DFT results

| Compound | Space group | System | Method | Remark | Result | observed |
|---|---|---|---|---|---|---|
| Mg6Ag2Ga | P-3m1 | neutral Mg vacancy (next to 4 Ag and 10 Mg), 36-atom cell | DFT-HSE06 | - | density of electronic states g(E) within roughly 0.4 eV on either side of the Fermi level 0.276 states/eV per atom | - |
| MgCd4O5 | I4/mmm | (110) surface, 9.3 Å film | DFT-HSE06 | - | CBM depth below vacuum 4.0 eV | - |
| beta-calcium nitride | - | - | SCAN | doubtful: it includes the strain energy of another functional's geometry | ΔEf -1.0 eV per atom | Ca3N2 (Ia-3): formation enthalpy = -105 kcal/mol (298 K) |
| CdZnSe2 | C2, No. 5 | - | DFT-r2SCAN | - | lattice parameter along the a axis 5.882 angstrom; cell length b 17.77 angstrom; cell parameter along the c axis 5.885 angstrom | - |
| CdHg2ZnTe4 | Cm, No. 8 | - | DFT-PBEsol | - | theoretical bandgap energy 0.0 eV | - |
| K3CrO8 | I-42m, No. 121 | - | SCAN | - | highest spin magnetic moment among all atomic sites 1.249 μ_B | - |
| LaCoAs2 | C2/m, No. 12 | - | PBEsol+DMFT | - | largest persistent d-electron local moment in the paramagnet 0.474 μ_B; instantaneous d-shell moment (maximum over sites) 1.465 μ_B | - |
| Al2B4N5P | R3, No. 146 | ultrathin sheet, 1 ML | DFT-r2SCAN | doubtful | ionisation energy 5.5 eV | - |